Simulation summary

We ran G0W0@ωB97X-D3(BJ)//ωB97X-D3(BJ) on gaseous GaBr3(thf) (name: tribromo(tetrahydrofuran)gallium) (remark: not checked against measurements) and found that its electron binding energy of occupied level 26, numbered downward from the highest with degenerate levels taken together is 33.5 eV.